Simulation summary

formula & space group & system & functional & remark & result \\
\hline
Zr5Pt3 & P63/mcm & r2SCAN structure & LAK + Boltzmann transport with a constant relaxation time & the same calculation in r2SCAN missed its lab check on Hall coefficients for a constant mean free path; may not be converged; so anisotropic that a polycrystal's value can lie far from the mean & ordinary low-field Hall coefficient R_H for B ∥ a at 295 K (negative for electrons) 0.830 ×10⁻¹⁰ m³/C; 295 K low-field ordinary Hall coefficient (B along c, electrons negative, holes positive) -1.53 ×10⁻¹⁰ m³/C; ordinary Hall effect (OHE) coefficient averaged over orientations at 295 K (weak field, negative for electrons) 0.044 ×10⁻¹⁰ m³/C \\
the aqueous cleavage of the Sc-O bond of Sc(OH)2(H2O)-OSc(OH)2(H2O) (a cluster model of Sc2O3) by HF2⁻ & - & 3 further explicit waters, etchant at 1 mol/L, a path on which the metal first binds the new group & ωB97M-V/SMD//B3LYP-D4 & this method missed its lab check; the metal has fewer neighbors than in many solids, so may react far more easily than its film; the metal may hold too few waters; ωB97M-V's barriers on metals are below measured ones; forms with a further bridge, which can be much lower, were left out & ΔG‡ at 25 °C (maximum rise in G from the reactants or any prior minimum) 54.2 kJ/mol; base-10 logarithm of the per-bond Eyring rate in s⁻¹ at 25 °C and an etchant concentration of 1 mol L⁻¹ 3.3 \\
displacement of 2 H2O from [TeCl4(H2O)2] by Cl⁻ to yield [TeCl5]⁻ in water & - & - & PBE0-D3(BJ)/SMD//B3LYP-D4 with no outer waters & the same calculation in ωB97M-V/SMD missed its lab check; the method's mean absolute error on like measurements is 8.8 log units & log K for binding at 25 °C 12.4 \\
RuSi & Pm-3m & free-standing 0.42 nm thick (111) film, 5 atomic layers, both faces Si-terminated & DFT (r2SCAN) & - & relaxed d_1,2 (top layer = 1) 0.780 Å; relaxed d_2,3 (top layer = 1) 0.807 Å; relaxed d_3,4 (top layer = 1) 0.807 Å \\
Sn(NMe2)4 adsorbed on TiN(111), with a full layer of O in the places of the next N & - & coverage 1.08 per nm², intact & r²SCAN+rVV10 & an idealized termination; a bond of the surface opens & shortest N-Ti bond length between adsorbate and surface 2.27 Å; largest change in Sn-N bond length on adsorption 0.062 Å; largest change in C-N bond length on adsorption 0.031 Å; largest change in C-H bond length on adsorption -0.010 Å \\
elementary step N2H4* + * → NH2NH* + H* on Mo(111) & - & - & optB88-vdW//rev-vdW-DF2 & the same calculation in rev-vdW-DF2 missed its lab check & energy barrier for the surface reaction from the adsorbed initial state 0.50 eV; E_TS − E(gas-phase reactant) -0.96 eV \\
InGaZnO4 in a low-density amorphous state at 5.24 g/cm³ & - & Zn atom (neighbours O at 1.84, 1.90 and 1.97 Å; nearest metal Ga at 3.14 Å; 2.07 Å from the defect) at an O vacancy (charge +1; the missing O was bonded to 2 Ga and 1 Zn; nearest metals Ga at 1.8 Å, Zn at 2.1 Å, Ga at 2.7 Å, Zn at 3.1 Å and Zn at 3.6 Å) & HSE06 on r²SCAN geometries & a learned potential made the glass; this form is never the stable one in HSE06 & N_s↑ − N_s↓ in the atom's PAW sphere 0.003 electrons; atomic p spin population (PAW sphere) 0.012 electrons; d-orbital spin population in the atom's PAW sphere 0.011 electrons \\
low-cristobalite SiO2(101) surface with 4.9 F per 100 Å² & - & etch step (*O)SiF3 + HF(g) + HF(g) → *OH + HF(g) + SiF4(g) (HF breaking the last Si-O back bond, with a second HF as the proton's relay; once the site has reacted with 2 HF), simulation cell of 1.63 nm² & RPBE//r²SCAN+rVV10 & r2SCAN+rVV10 missed its lab check on barriers & energy of the transition state with respect to the infinitely separated reactants 1.42 eV; reverse activation energy relative to the adsorbed products 1.67 eV \\
c-silicon & - & C_i–C_i complex, charge -1, spin 1/2, about Cs symmetry, nucleus: Si with 2 C at 1.78 to 1.86 Å and 3 Si at 2.32 to 2.48 Å, 1.86 Å from the atom with the most spin, mean of 2 alike & r²SCAN on HSE06 geometries & - & local spin population from Voronoi analysis 0.008 electrons \\
gaseous GeH3(NCO) & - & name: (isocyanato)germane & ωB97X-D3(BJ) & - & Ge Hirshfeld charge 0.41 e; charge on each hydrogen atom by Hirshfeld partitioning -0.05 e; Hirshfeld charge on the isocyanato ligand -0.27 e \\
third intermediate in the aqueous cleavage of the Si-N bond of Si(NH2)(OH)2-NH2 (a cluster model of silicon nitride) by HF with H3O⁺ & - & 3 further explicit waters, etchant at 1 mol/L, its parts already together, associative path; at this point: adduct & B3LYP-D4/C-PCM & - & Si-N bond distance (bond to the leaving group) 1.947 Å; d(Si–F) of the new bond 1.692 Å; angle between the newly formed bond and the leaving-group bond 89 deg \\
aminated m-HfO2(001) (3.8 μ-NH2 nm⁻², 3.8 μ-OH nm⁻²) & - & Cl atom (in Cl3Hf; bonded to Hf, and to Hf of the surface; accepting an H bond from N) of the adsorbed product of the step N-H* + HfCl4 → N-HfCl3* + HCl, θ = 0.95 nm⁻² & HSE06 ΔSCF on r²SCAN+rVV10 geometries & its lab check passed, but had no case like this; the surface is metastable, as it has a lower form; the product may have lower forms & Cl 2p3/2 core-electron binding energy (CEBE) from the adsorbate-free substrate's vacuum level on a scale anchored to one measured line 203.14 eV \\
a-La2Si2O7 & - & reaction Si-O + H2O → Si-OH + H-O of one molecule with one Si-O bond, for cleavage of one typical Si–O bond of length 1.64 Å, Si center bound to 4 O, departing O bound to 1 Si and 2 La, angles at O of 95° and 118° to the bond & PBE0-D3(BJ) on r²SCAN+rVV10 geometries & barely checked against measurements; a learned potential made the glass; other bonds change too; probably about 0.2 eV too low, to judge by coupled cluster on molecules; the search is unsure in glasses with a metal; the highest of 3 saddles; includes the molecule's move from another atom, where it may react more easily; a higher saddle may lie on the way & activation energy relative to the molecule's lowest-energy state next to the bond 1.60 eV \\
(010)-oriented monoclinic HfO2 between two (001)-oriented TiN electrodes with O added at an areal density of 3.7 nm⁻² & - & O atom (bonded to 1 Ti at 1.94 Å and 2 Hf at 2.02 to 2.29 Å; 5.2 Å from the defect's centre; 2.0 Å into the monoclinic HfO2(010) from the electrode's outer plane) at an O vacancy (4.3 Å into the monoclinic HfO2(010) from the electrode's outer plane) in a stack & DFT (r2SCAN) & one small model of the interface; includes a wider rearrangement of the stack & Bader charge on O in the ground state -1.28 e; increase in electron population on the core-hole atom from states within about 1 eV of the Fermi energy 0.00 \\
amorphous Si3N4 surface with 4.3 NH2 nm⁻² and 4.3 NH nm⁻² & - & reaction NH2* + triazole → C2H2N3* + NH3 (triazole = 1,2,4-triazole), 1.16 nm² slab cell, gas phase at 10 Pa & transition-state theory on rev-vdW-DF2//r²SCAN+rVV10 & not checked against measurements; its edge-sharing tetrahedra may be unusually reactive; one patch of a glass that a learned potential made; the slab has a lower form & −k_B d ln k_des/d(1/T) of the gaseous product at 250 °C 0.31 eV; log10 of the first-order rate constant for desorption of the gaseous product in s⁻¹ at 250 °C 11.8 \\
gaseous MoBr4 & - & - & ωB97M-V//ωB97X-D3(BJ) & - & spin multiplicity of the ground state 3 \\
a-InZnO (In:Zn = 1:3) & - & Zn atom (bonded to 4 O; 2.54 Å from the defect) at interstitial H (charge +1; as a hydroxyl; nearest metals Zn at 2.4 Å, Zn at 2.4 Å, Zn at 2.5 Å, Zn at 2.9 Å and Zn at 2.9 Å) & DFT (r2SCAN) & not checked against measurements; a learned potential made the glass; without the cell's charged background, about 0.2 eV higher per unit of positive charge; with the core hole its sign may differ & initial-state Zn 1s binding energy relative to the average for zinc in the defect-free film 0.15 eV; Zn 1s binding energy shift in the initial-state approximation, relative to the same atom without the defect 0.41 eV \\
the gas-phase protolysis SiCl4 + N2H4 → SiCl3NHNH2 + HCl & - & - & transition-state theory with Eckart tunneling on ωB97M-V//ωB97X-D3(BJ) & this method missed its lab check on rates & log₁₀ of the rate coefficient in cm³ molecule⁻¹ s⁻¹ at 100 °C in the high-pressure limit -22.2; log₁₀ of the rate coefficient in cm³ molecule⁻¹ s⁻¹ at 200 °C in the high-pressure limit -20.4; log₁₀ of the rate coefficient in cm³ molecule⁻¹ s⁻¹ at 300 °C in the high-pressure limit -19.3; log₁₀ of the rate coefficient in cm³ molecule⁻¹ s⁻¹ at 400 °C in the high-pressure limit -18.5 \\
bare Ru(0001) surface & - & reaction [C4H9O3P]H* + HfCp(NMe2)3 → [C4H9O3P]Hf(C5H5)(NMe2)2* + HNMe2 (HfCp(NMe2)3 = (cyclopentadienyl)tris(dimethylamido)hafnium) at a full inhibitor layer of butylphosphonic acid (bound by BuPO3H2 → PC4H10O3* + ½ H2; 5.7 per nm²), less one molecule per cell,, 1.57 nm² slab cell, gas phase at 10 Pa & transition-state theory on optB88-vdW//r²SCAN+rVV10 & not checked against measurements; an unconfirmed saddle; the reference layer relaxed to a lower form; with estimated vibrations & Arrhenius activation energy E_a with the adsorbed state as initial state, T = 250 °C 2.00 eV; lg(k/s⁻¹) for the reaction starting from the adsorbed state, 250 °C -10.9; log10 of the fraction of impinging molecules that react at 250 °C -22.9 \\
Cu substituting for Sc at the Σ11 (113)[1-10] symmetric tilt grain boundary in L12 Al3Sc & - & 0.9 solutes per nm² of boundary & DFT (r2SCAN) & - & shortest Cu–Al interatomic distance 2.41 Å; shortest Cu–Sc interatomic distance 2.86 Å; Bader charge of the Cu solute -1.30 e; grain boundary expansion relative to the clean boundary, measured along the boundary normal -0.07 Å \\
gas-phase reaction GaH2(vinyl) → GaH + C2H4 & - & - & r²SCAN-D4//PBE0-D3(BJ) & not checked against measurements & reaction enthalpy at 298 K 75.2 kJ/mol \\
wurtzite Ga0.75Sc0.25N doped with 12.5% Y on the cation sites & - & stress-free, Ga30Sc12Y6N48 SQS supercell, one configuration & hybrid DFT (HSE06) & the same calculation in r2SCAN+rVV10 missed its lab check & basal-plane high-frequency permittivity ε_∞,11, 3 ∥ c 5.46; ε∞ (E ∥ c) 5.62 \\
Cl on O's site in a stack of amorphous Al2O3 between Mo(110) electrodes with 6.2 more O per nm² & - & 8.7 Å from the electrode's outer plane at interface 1, in the amorphous Al2O3, at a site bonded to 3 Al, 8.9×10¹³ per cm² & LAK & one site in one model & defect charge q for the Fermi level at that of the electrode 1 e; Bader charge transfer from defect to electrode, in electrons gained by the electrode 0.47; charge state of the Cl atom by Bader charge partitioning -0.88 e \\
HfO2/SiO2 bilayer on (001) silicon & - & O atom (bonded to 2 Si at 1.62 to 1.69 Å with an angle of 140°; 3.4 Å from the defect's centre; 1.0 Å into the amorphous SiO2 from the Si/SiO2 interface at the channel's upper face) at a Si dangling bond (backed by three Si) (charge -1; 0.2 Å into the Si from the Si/SiO2 interface at the channel's upper face) in a stack & PBEsol ΔSCF on HSE06 geometries & atoms' shifts narrowly missed their lab check; one small model of the interface & O 1s BE shift vs. the same atom without the defect -0.45 eV; O 1s chemical shift due to initial-state effects, relative to the same atom in the defect-free system -0.45 eV; O 1s ΔBE, final-state part (with defect minus without, same atom) 0.00 eV \\
clean Si(001)-(2×1) surface, ε_xx = ε_yy = −3.0% & - & reaction S (adatom) + Si (top layer) → S (top layer) + Si (adatom) (an adatom's exchange into the top layer), A = 2.22 nm² per surface cell & transition-state theory on r²SCAN+rVV10 & not checked against measurements & log10 k (k in s⁻¹) at 400 °C 1.3; log10 k (k in s⁻¹) at 600 °C 4.0; log10 k (k in s⁻¹) at 800 °C 5.7; log10 k (k in s⁻¹) at 1000 °C 6.8 \\
an extra Ta atom in amorphous Ru37Ta37N26 & - & relaxed from the largest voids, mean over sites & PBEsol on r²SCAN geometries & the same calculation in r2SCAN missed its lab check; a learned potential made the glass; single hops understate the barrier to diffusion & E_m of the easiest single hop 2.04 eV; E_sol at the TS of the minimum-barrier hop (vs. bulk Ta) 2.11 eV \\
bare W(110) surface & - & reaction HfCpCl3 → Hf(C5H5)Cl2* + Cl* (HfCpCl3 = trichloro(cyclopentadienyl)hafnium) at a full inhibitor layer of bis(dimethylamino)dimethylsilane (bound by SiMe2(NMe2)2 → SiC4H12N* + C2H6N*; 1.3 per nm²), 1.48 nm² slab cell, gas phase at 10 Pa & transition-state theory on optB88-vdW//r²SCAN+rVV10 & not checked against measurements; the product can fall back, so it assumes a further step that takes 1 s; with estimated vibrations & log10 of the net rate per site in s⁻¹ at 150 °C, for this reaction in the absence of competing ones -21.7; log10 of the net rate per site in s⁻¹ at 250 °C, for this reaction in the absence of competing ones -20.4; log10 of the net rate per site in s⁻¹ at 350 °C, for this reaction in the absence of competing ones -19.5 \\
hydroxylated anatase TiO2(001) surface bearing 4.7 terminal OH/nm², after 3.1 OH/nm² were substituted by F & - & surface area of 1.28 nm² per cell & RPBE//r²SCAN+rVV10 & a rebuilt layer, which a real surface needn't reach & ΔE_vac vs. the unmodified surface (referenced to the potential deep in the slab) 0.64 eV \\
polar orthorhombic (Pca21) Hf0.5Zr0.5O2 with Gd on 18.8% of the cation sites and compensating vacancies on 4.69% of the O sites & - & stress-free, one quasi-random Hf13Zr13Gd6O61 cell & DFT (r2SCAN) & not checked against measurements; the polar phase is strongly distorted; a more distorted form of the stress-free polar phase is lower & lattice parameter a 5.272 Å; lattice parameter b 5.152 Å; c-axis lattice parameter 5.165 Å \\
2×1-reconstructed Si0.5Ge0.5(100) surface, one Cl per dimer atom & - & etch step (*Ge)(*Si)SiCl2 → the surface without it + SiCl2(g) (SiCl2 leaving; once the site has reacted with 1 HCl), surface area of 1.22 nm² per cell & r²SCAN+rVV10 & includes the strain of a crowded layer; one random arrangement of the alloy; the saddle may be that of another motion & zero-point vibrational energy correction to the activation barrier -0.06 eV \\
ligand substitution [Ru(H2O)6]³⁺ + C3H6NO2⁻ → [Ru(C3H6NO2)(H2O)4]²⁺ + 2 H2O in water & - & ligand, in any protonation state: β-alaninate & r²SCAN-D4/SMD//B3LYP-D4 with 12 explicit outer waters & the same calculation in ωB97M-V/SMD missed its lab check; the method's mean absolute error on like measurements is 1.9 log units & log K for binding at 25 °C 16.4 \\
adsorbate-free W(110) against non-crystalline Si3N4 with 4.3 NH2 and 4.3 NH per square nanometre & - & initial uptake of tetrakis(dimethylamido)hafnium after the inhibitor butanoic acid (100 Pa; a layer with a one-molecule gap in each cell wherever it stays), partial pressure of the precursor: 10 Pa & transition-state theory on optB88-vdW//r²SCAN+rVV10 (no better than guessing on published processes) & r2SCAN+rVV10 missed its lab check on sticking probabilities; first steps on ideal surfaces, not a film's selectivity; one patch of a glass that a learned potential made; the slab has a lower form; this approach missed its lab check on selectivity; uptake on Si3N4 is rough; uptake on W(110) is rough & log10 of the uptake rate ratio of W(110) to Si3N4 at 150 °C 24.1; log10 of the uptake rate ratio of W(110) to Si3N4 at 250 °C 21.3; log10 of the uptake rate ratio of W(110) to Si3N4 at 350 °C 18.2 \\